Y$_{4}$N$_{2}$BrCl$_{5}$ (Cm)
functional: PBEsol
enthalpy of formation: -2.20 eV atom⁻¹

Ga$_{2}$AlNP$_{2}$ (Imm2), -3% (001) biaxial strain
functional: r2SCAN
volume per atom: 16.2 Å^3/atom